Calculated properties

r2SCAN+rVV10 run on RaP3 [P2_1/c] finished: average volume per atom = 26.3 Å³/atom
r2SCAN+rVV10 run on Bi2Te2Se [P2_1/m] finished: average volume per atom = 33.0 Å³/atom